Simulation summary

a-HfO2 slab with 6.7 surface OH per nm², reaction BuPO3H2 → O2P(OH)Bu* + H* (by O-H scission; BuPO3H2 = butylphosphonic acid), simulation cell cross-section 1.19 nm²
functional: optB88-vdW//r2SCAN+rVV10
remark: r2SCAN+rVV10 missed its lab check on barriers; a lower path may exist; one patch of a glass that a learned potential made
ΔE‡ (from the adsorbed state): 0.01 eV
TS energy relative to separated reactants: -2.15 eV

bare NiAl(110), reaction HfCl4 → HfCl3* + Cl*, 0.92 nm² cell
functional: rev-vdW-DF2//r2SCAN+rVV10
remark: r2SCAN+rVV10 missed its lab check on barriers
ΔE‡ (from the adsorbed state): 0.44 eV
TS energy relative to separated reactants: -0.94 eV

hydrogen-covered 4H-SiC(0001), reaction SiHCl(g) + H* → SiH2Cl* (insertion in a surface bond) at a surface Si atom, periodic surface cell, 0.98 nm²
functional: r2SCAN+rVV10
remark: not checked against measurements
transition-state energy relative to the adsorbed state: 0.19 eV
transition state energy with respect to the isolated reactants: -0.28 eV
activation energy of the reverse reaction: 1.77 eV

H-terminated Si(001)-(2×1) except at the reaction site, reaction Ge2H6(g) → GeH3* + GeH3* (dissociative adsorption; GeH3 goes to the Ge atom and GeH3 to the Si atom) at neighbouring atoms of two dimers in one row (bare Si and bare Ge), periodic surface cell, 2.36 nm²
functional: r2SCAN+rVV10
remark: this method missed its lab check on barriers
transition-state energy relative to the adsorbed state: 0.57 eV
transition state energy with respect to the isolated reactants: 0.02 eV
activation energy of the reverse reaction: 2.60 eV

Pt(111) at a terrace loading of 0.9 F/nm², etch step *Pt + *F → PtF(g) (the Pt is an adatom, and takes F from the terrace), 1.07 nm^2 surface supercell
functional: r2SCAN+rVV10
remark: not checked against measurements; another form of the site takes a further ligand with no barrier; its electronic state is in doubt; the saddle may be that of another motion
activation energy: 0.22 eV
reverse activation energy from the adsorbed products: 1.10 eV

Si(100)-(2×1), with one F on each dimer atom, etch step F2(g) → F (on a further Si) + F (on a further Si and its neighbour Si), with the surface's Si-Si parted (the first reaction of F2 near the C-Si dimer bond of (*Si)2(*SiF)CF; C in place of the reacting Si atom), 1.18 nm² cell
functional: rev-vdW-DF2//r2SCAN+rVV10
remark: r2SCAN+rVV10 missed its lab check on barriers; another bond may react more easily
intrinsic activation barrier (referenced to the adsorbed reactants): -0.01 eV
barrier height relative to the separated reactants: -0.18 eV
reverse barrier height: 5.62 eV
overall energy barrier (largest rise from any state to a later one): 0.00 eV

(2×1) phase of Cl-covered Si(001), reaction Sn (second layer) + Si (top layer) → Sn (top layer) + Si (second layer) (direct exchange between the top two layers; the two bonded atoms swap places directly, with no adatom or vacancy to help), periodic surface cell, 2.36 nm²
functional: r2SCAN+rVV10
remark: not checked against measurements
activation energy: 2.91 eV
activation energy of the reverse reaction: 2.91 eV

bare W(110), reaction RuCpEt(CO)2 → Ru(C5H5)(CO)2* + Et* (RuCpEt(CO)2 = dicarbonyl(cyclopentadienyl)(ethyl)ruthenium), 1.13 nm² cell
functional: rev-vdW-DF2//r2SCAN+rVV10
remark: r2SCAN+rVV10 missed its lab check on barriers
ΔE‡ (from the adsorbed state): 0.51 eV
TS energy relative to separated reactants: -3.38 eV

clean TiN(100), reaction [C2H5O]* + RuCp2 → C5H5* + [C2H5O]Ru(C5H5) (RuCp2 = bis(cyclopentadienyl)ruthenium) at a full inhibitor layer of ethanol (bound by EtOH → C2H5O* + ½ H2; 6.7 per nm²), less one molecule per cell,, simulation cell cross-section 1.78 nm²
functional: optB88-vdW//r2SCAN+rVV10
remark: not checked against measurements; a lower path may exist; from a constrained structure, not a true saddle; its electronic state is in doubt
ΔE‡ (from the adsorbed state): 4.74 eV

a-Al2O3 slab with 7.2 surface OH per nm², reaction [C6H6N]* + Mo(C6H6)2 → [C6H6N]Mo(C6H6)* + C6H6 at a full inhibitor layer of aniline (bound by aniline + OH* → C6H6N* + H2O; 4.5 per nm²), less one molecule per cell,, simulation cell cross-section 1.11 nm²
functional: rev-vdW-DF2//r2SCAN+rVV10
remark: not checked against measurements; from a constrained structure, not a true saddle; one patch of a glass that a learned potential made; the slab has a lower form; the true top may be higher
ΔE‡ (from the adsorbed state): 2.53 eV

dried amorphous SiO2 with 1.4 × 10¹⁴ free OH/cm² and strained, exposed surface Si, reaction SiMe3(NMe2) → SiMe3* + NMe2* (opening one of the surface's Si-O bonds; SiMe3(NMe2) = (dimethylamino)trimethylsilane), simulation cell cross-section 1.45 nm²
functional: rev-vdW-DF2//r2SCAN+rVV10
remark: r2SCAN+rVV10 missed its lab check on barriers; a lower path may exist; an unconfirmed saddle; one patch of a glass that a learned potential made; the slab has a lower form
ΔE‡ (from the adsorbed state): 0.95 eV
TS energy relative to separated reactants: -0.76 eV

bare Mo(110), reaction toluidine → C7H8N* + H* (by N-H scission; toluidine = p-toluidine), 1.12 nm² cell
functional: r2SCAN+rVV10
remark: this method missed its lab check on barriers
ΔE‡ (from the adsorbed state): 0.89 eV
TS energy relative to separated reactants: -2.66 eV

pristine Co(0001), reaction Mo(C6H6)2 → Mo(C6H6)* + C6H6*, simulation cell cross-section 0.84 nm²
functional: r2SCAN+rVV10
remark: this method missed its lab check on barriers; a higher saddle may lie on the way; crowded by its periodic images; the adsorbed molecule has a nearly broken bond; the saddle covers only part of the step
ΔE‡ (from the adsorbed state): 0.72 eV

(111)-oriented germanium in which every top surface atom carries one H atom, etch step (*Ge)SiH2F + H2O(g) → *GeH + SiH2F(OH)(g) (H2O breaking the last Si-Ge back bond), supercell cross-section 1.25 nm²
functional: r2SCAN+rVV10
remark: this method missed its lab check on barriers
intrinsic activation barrier (referenced to the adsorbed reactants): 1.05 eV
barrier height relative to the separated reactants: 0.74 eV
reverse activation energy relative to the adsorbed products: 1.68 eV
overall activation barrier including desorption (largest uphill energy difference from any state to a later one): 1.05 eV

bare Al(111), etch step HCl(g) → Cl (on 1 Al) + H (on 3 Al) (HCl breaking its H-Cl bond), 1.10 nm² cell
functional: rev-vdW-DF2//r2SCAN+rVV10
remark: not checked against measurements
ΔE‡ relative to the adsorbed state: 0.21 eV
TS energy relative to separated reactants: 0.02 eV
activation energy of the reverse reaction: 1.15 eV

pristine Ir(111) surface, reaction TiCl3* → TiCl2* + Cl* (further dissociation; following TiCl4 → TiCl3* + Cl*; the grafted Ti is bonded to three Ir of the surface), periodic surface cell, 1.02 nm²
functional: RPBE//r2SCAN+rVV10
remark: not checked against measurements
activation energy: 0.46 eV
activation energy of the reverse reaction: 0.08 eV

clean (001) surface of C54-type TiSi2, reaction Si(nPr)(OMe)3 → C6H15O3Si* + H* (by C-H scission; Si(nPr)(OMe)3 = trimethoxy(propyl)silane), simulation cell cross-section 1.57 nm²
functional: optB88-vdW//r2SCAN+rVV10
remark: r2SCAN+rVV10 missed its lab check on barriers; a lower, reacted state exists; includes a rearrangement of the surface; the slab has a lower form
ΔE‡ (from the adsorbed state): 1.22 eV

pristine Cu(110), reaction SiMe3(NMe2) → C5H14NSi* + H* (by C-H scission; SiMe3(NMe2) = (dimethylamino)trimethylsilane), simulation cell cross-section 1.08 nm²
functional: rev-vdW-DF2//r2SCAN+rVV10
remark: r2SCAN+rVV10 missed its lab check on barriers
ΔE‡ (from the adsorbed state): 1.05 eV
TS energy relative to separated reactants: 0.13 eV

a-Ta2O5 slab with 4.7 surface OH per nm², reaction C5H13O3Si* + H* → C5H14O3Si at a full inhibitor layer of trimethoxy(propyl)silane (bound by Si(nPr)(OMe)3 + H* → SiC5H13O2* + CH4O; 1.6 per nm²), simulation cell cross-section 1.27 nm²
functional: HSE06-D3(BJ)//r2SCAN+rVV10
remark: r2SCAN+rVV10 missed its lab check on layers' densities and losses; a higher saddle may lie on the way; one patch of a glass that a learned potential made; other bonds change too; the slab has a lower form
activation barrier: 1.58 eV

bare GaN(10-10), etch step PF3(g) → F (on 1 Ga) + PF2 (on 1 Ga and 1 N) (PF3 breaking its P-F bond), 0.99 nm² cell
functional: HSE06-D3(BJ)//r2SCAN+rVV10
remark: not checked against measurements; the path starts from an adduct; the saddle covers only a later part of the step
intrinsic activation barrier (referenced to the adsorbed reactants): 0.05 eV
barrier height relative to the separated reactants: -0.69 eV
overall energy barrier (largest rise from any state to a later one): 0.05 eV

amorphous Si2N2O with surface coverages of 1.7 nm⁻² for NH2, 3.4 nm⁻² for OH and 3.4 nm⁻² for NH, reaction N-H* + Hf(NEtMe)4 → N-Hf(NEtMe)3* + HNEtMe (Hf(NEtMe)4 = tetrakis(ethylmethylamido)hafnium), simulation cell cross-section 1.18 nm²
functional: optB88-vdW//r2SCAN+rVV10
remark: r2SCAN+rVV10 missed its lab check on barriers; crowded by its periodic images; its edge-sharing tetrahedra may be unusually reactive; one patch of a glass that a learned potential made; the slab has a lower form
ΔE‡ (from the adsorbed state): 0.40 eV
TS energy relative to separated reactants: -1.19 eV

α-AlF3(11-20) surface, ligand transfer F* + Al(CH3)3 → CH3* + AlF(CH3)2, which hands CH3 to a top Al atom (originally bonded to 5 F), 1.39 nm^2 surface supercell
functional: r2SCAN+rVV10
remark: this method missed its lab check on barriers; a higher saddle may lie on the way
ΔE‡ relative to the adsorbed state: 0.31 eV
TS energy relative to separated reactants: -1.78 eV
reverse activation energy from the adsorbed products: 0.43 eV
maximum energy climb along the path through desorption, from any state to a later one: 1.91 eV

GaAs(110), with one OH on each top Ga and one H on each top As, etch step *Ga + *OH + HF(g) → *Ga-F + H2O(g) (HF turning OH into H2O), 1.35 nm^2 surface supercell
functional: rev-vdW-DF2//r2SCAN+rVV10
remark: not checked against measurements; the surface is metastable, as it has a lower form
ΔE‡ relative to the adsorbed state: 0.33 eV
TS energy relative to separated reactants: -0.51 eV
reverse activation energy from the adsorbed products: 0.33 eV
maximum energy climb along the path through desorption, from any state to a later one: 0.46 eV

native copper oxide modeled as Cu2O(100) with 5.6 bridging OH nm⁻², reaction Mo(cht)(CO)3 → Mo(cht)(CO)2* + CO (Mo(cht)(CO)3 = tricarbonyl(cycloheptatriene)molybdenum), simulation cell cross-section 1.43 nm²
functional: r2SCAN+rVV10
remark: this method missed its lab check on barriers
ΔE‡ (from the adsorbed state): 1.32 eV
TS energy relative to separated reactants: 0.35 eV

otherwise clean Si(001)-(2×1) with one subsurface P atom directly below the reaction site, reaction PH2* → PH* + H* (decomposition of an adsorbed fragment; the group's H moves to a surface Si atom that is two bonds from its site, and its P atom bonds to a surface Si atom that is two bonds from its site) at the two atoms of one dimer (Si-PH2 and Si-H), periodic surface cell, 2.36 nm²
functional: rev-vdW-DF2//r2SCAN+rVV10
remark: r2SCAN+rVV10 missed its lab check on barriers; a bare dimer is flat rather than buckled in some state
activation energy: 0.80 eV
activation energy of the reverse reaction: 0.93 eV

a-WO3 surface (4.1 OH nm⁻²) representing the native oxide of tungsten, reaction RuCp2 → C10H9Ru* + H* (by C-H scission; RuCp2 = bis(cyclopentadienyl)ruthenium), simulation cell cross-section 1.46 nm²
functional: HSE06-D3(BJ)//r2SCAN+rVV10
remark: r2SCAN+rVV10 missed its lab check on barriers; one patch of a glass that a learned potential made
ΔE‡ (from the adsorbed state): 1.58 eV
TS energy relative to separated reactants: 0.68 eV

β-Si3N4(0001) with 6.0 surface NH2 and 6.0 surface NH species per square nanometre, reaction N-AlMe(OiPr)* + NH3 → N-Al(NH2)(OiPr)* + CH4 (co-reactant's ligand exchange; following N-H* + AlMe2(OiPr) → N-AlMe(OiPr)* + CH4; the grafted Al is bonded to one N and two NH2 of the surface), periodic surface cell, 1.50 nm²
functional: r2SCAN+rVV10
remark: this method missed its lab check on barriers; a lower path may exist
transition-state energy relative to the adsorbed state: 1.13 eV
transition state energy with respect to the isolated reactants: 0.76 eV
activation energy of the reverse reaction starting from an intermediate: 1.92 eV
overall barrier height, largest energy difference between any state and a later, higher one, counting desorption: 1.13 eV

disordered RuO2/Ru(0001) with 3.8 OH nm⁻², a stand-in for ruthenium's native oxide, reaction Ru(tmm)(CO)3 → Ru(tmm)(CO)2* + CO (Ru(tmm)(CO)3 = tricarbonyl(trimethylenemethane)ruthenium), simulation cell cross-section 1.57 nm²
functional: rev-vdW-DF2//r2SCAN+rVV10
remark: r2SCAN+rVV10 missed its lab check on barriers; includes a change of the surface's moments; its electronic state is in doubt; one patch of a glass that a learned potential made; other bonds change too; the adsorbed molecule has a nearly broken bond
ΔE‡ (from the adsorbed state): 1.18 eV

fluorinated wurtzite ZnO (10-10) surface with an F coverage of 11.9 nm⁻², ligand transfer F* + SiHCl(CH3)2 → H* + SiFCl(CH3)2, which hands H to a top Zn atom (originally bonded to 4 F and 1 O), 1.34 nm^2 surface supercell
functional: r2SCAN+rVV10
remark: this method missed its lab check on barriers; other bonds change too; the surface is metastable, as it has a lower form
ΔE‡ relative to the adsorbed state: 0.60 eV
TS energy relative to separated reactants: -0.05 eV
reverse activation energy from the adsorbed products: 0.91 eV
maximum energy climb along the path through desorption, from any state to a later one: 0.87 eV